First-principles data

At the GGA-PBEsol level, HfZr2N3 (No. 164) shows a lattice constant a of 3.200 Å, a lattice constant c of 7.871 Å, a density of 9.584 g/cm³, a mean distance to the nearest neighbour of 2.254 Å and a shortest distance between two atoms of 2.245 Å. According to r²SCAN, a substitutional nitrogen impurity at the carbon site (next to 2 Mo and 4 Ti) in TiMoC (No. 119) (10% N-doped) has a lattice constant a of 4.257 Å, a lattice constant c of 8.532 Å, a mean distance from the doped site to its 6 nearest neighbours of 2.075 Å and a change in volume per atom of -0.489 %.